DFT results

## Ru2LuSb (Fm-3m, No. 225)
DFT-r2SCAN results
formation energy: -0.54 eV per atom

## AgZn5C3 (P3m1)
DFT-r2SCAN results
formation energy: 0.75 eV per atom

## Mn6MoO12 (R-3)
DFT-r2SCAN results
formation energy: -2.02 eV per atom

## Rh2Ga3FeCu4O11 (P3m1, No. 156)
r²SCAN+U results
formation energy: -1.37 eV per atom

## Ge2SeS (P21/m, No. 11)
r²SCAN+rVV10 results
formation energy: -0.22 eV per atom

## Sn2Ge2Sb5 (P-3m1, No. 164)
r²SCAN+rVV10 results
formation energy: 0.03 eV per atom

## Ca5P3 (C2/m, No. 12)
r²SCANh results
formation energy: -1.28 eV per atom

## In2CoTe4 (P-3m1, No. 164)
r²SCAN+rVV10 results
formation energy: -0.27 eV per atom

## NiVF4 (P-421m)
r²SCAN+U results
formation energy: -2.65 eV per atom

## Bi3S5 (C2/m, No. 12)
r²SCAN+rVV10 results
formation energy: -0.40 eV per atom

## Co3B (tricobalt boride) (Pnma, No. 62)
DFT-r2SCAN results
formation energy: -0.11 eV per atom

## IrYTe (F-43m, No. 216)
r²SCAN+rVV10 results
formation energy: -1.00 eV per atom

## Sn5CrHf12C6 (P-62m, No. 189)
DFT-r2SCAN results
formation energy: -0.77 eV per atom

## Sn3Co3As4 (P21/c, No. 14)
r²SCAN+rVV10 results
formation energy: -0.10 eV per atom

## SiO2 (silicon dioxide) (C2, No. 5)
DFT-r2SCAN results
formation energy: -2.99 eV per atom
expt.: SiO2 (alpha, P3121): formation enthalpy = -910.94 kJ/mol (298 K)

## Mg2MnGa2V3O19P4HF (Pm, No. 6)
r²SCAN+U results
formation energy: -2.43 eV per atom